Crystal & System & Method & Remark & Quadrupole coupling C_Q of ¹¹⁵In [MHz] & Field-gradient asymmetry η \\
\hline
amorphous oxide with a metal composition of In:Ga:Zn = 2:1:3 & In atom (bonded to 5 O at 2.05 to 2.20 Å), undefected host, quenched structure no. 5 & r2SCAN meta-GGA & such values missed their lab check, which had only other elements; a learned potential made the glass & 160 & 0.65 \\
amorphous In-Ga-Zn oxide (In:Ga:Zn = 10:1:1) & In atom (bonded to 5 O; 3.06 Å from the defect) at interstitial H (charge -1; as H on metal; nearest metals In at 1.7 Å, In at 2.0 Å, In at 3.1 Å, In at 3.5 Å and Ga at 3.7 Å) & r2SCAN meta-GGA & such values missed their lab check, which had only other elements; a learned potential made the glass; usually not the lowest form at this charge & 330 & 0.69 \\